Simulation summary

compound & symmetry & theory & conduction-band effective mass [m₀] \\
\hline
Li3Hg2In3S8 & P-4 & PBEsol & 0.20 \\